formula; space group; case; theory; remark; result; experiment
ordered Ge0.75Si0.25; P3m1; -; DFT-HSE06; -; theoretical band gap 0.72 eV; -
Cu1 Ti1 W1; I4mm; -; DFT-HSE06; -; theoretical band gap 0.00 eV; -
Cd4 Sn1 Te5; I4/mmm; -; HISS; -; theoretical band gap 0.00 eV; -
InAlGa2TeSe3; Cm; -; HSE06+D3(BJ); without LO-TO splitting; highest phonon wavenumber at q = 0 (without LO–TO splitting) 390 1/cm; -
Ir1 Li4 O4; C2/m; -; DFT-r2SCAN; "not the ground state; without LO-TO splitting"; highest phonon wavenumber at q = 0 (without LO–TO splitting) 784 1/cm; -
alpha-TeO2; -; -; rMGGAC; -; theoretical band gap 3.72 eV; optical gap 3.75 eV (α)
Ag1 Er1 S2; R-3m; -; DFT-PBEsol; -; "N(E) within ~0.2 eV of EF 1.488 states/eV per atom; Fermi-surface average of vF 0.619 10⁵ m/s; spin polarization near the Fermi level -85.88 %; maximum site-projected spin moment 2.682 Bohr magnetons"; -
Al1 F5 Mn1; Immm; -; WC; -; maximum site-projected spin moment 4.429 Bohr magnetons; Al1 F5 Mn1 (phase not stated): ordered moment 4.05 μB (for Mn, 1.2 K)
Ag1 Cu3 Ir1; Cm; -; DFT-r2SCAN; -; "lattice parameter a 4.644 angstrom; b lattice parameter 2.682 angstrom; lattice constant c 10.81 angstrom; density 12.22 g/cm³; average nearest-neighbor distance 2.583 angstrom; mean nearest-neighbour (NN) distance of iridium for a coordination number of 12 2.653 angstrom"; -
Ca1 Ga1 H5; P21; (001) plane strained biaxially by +1%; DFT-r2SCAN; -; "ΔE vs. the undeformed cell 0.513 meV atom⁻¹; average of the two in-plane principal stresses (tension taken as positive) 0.775 GPa"; -
AuCuIn4; P4/mmm; -; MACE-MPA-0 (machine-learned potential); -; atomic volume 23.5 Å³ per atom; -
Cs5 Cu1 O2 Te1; P4/mmm; -; MACE-MPA-0 (machine-learned potential); -; "elastic constant C44 5.91 GPa; Voigt-Reuss-Hill Poisson ratio ν_VRH 0.319; isotropic aggregate VP 2.709 km s⁻¹; polycrystalline transverse sound velocity 1.396 km s⁻¹; θD from elastic constants 137.5 K"; -
Nb1 Rh1 Ta2; P4/mmm; -; DFT-r2SCAN; -; atomic volume 16.7 Å³ per atom; -
ordered Mg1.5Zn0.5Si; Pn-3m; -; PET-OMat-S (machine-learned potential); -; "polycrystalline transverse sound velocity 3.805 km s⁻¹; θD from elastic constants 459.2 K"; -
clausthalite (PbSe); -; (110) plane strained biaxially by -0.5%; rev-vdW-DF2; without LO-TO splitting; highest phonon wavenumber at q = 0 (without LO–TO splitting) 55 1/cm; unstrained PbSe (Fm-3m): zone-centre TO phonon 44 cm⁻¹ (300 K)
Mg2AuIn; Cmmm; -; DFT (LDA); without LO-TO splitting; highest phonon wavenumber at q = 0 (without LO–TO splitting) 300 1/cm; -